formula & symmetry & functional & result \\
\hline
CuPbRbCl5 & C2/c & r2SCAN+U+rVV10 & mean Rb Bader volume 29.0 Å³; mean Pb Bader volume 24.2 Å³; mean Cu Bader volume 13.9 Å³; mean Cl Bader volume 34.2 Å³ \\
C34H28N6O2 & P-1 & r2SCAN+rVV10 & average C Bader charge 0.24 e; average H Bader charge 0.06 e; average O Bader charge -1.16 e; average N Bader charge -1.29 e \\